{"compound": "N at the Σ5 (210)[001] symmetric tilt grain boundary in fcc Rh", "system": "most stable site, one solute atom per 0.81 nm²", "method": "DFT-r2SCAN", "r_min(N–Rh) measured from the solute [Å]": 2.01, "N solute charge from Bader analysis [e]": -0.90, "atomic volume of the N solute (Voronoi) [Å³]": 9.4}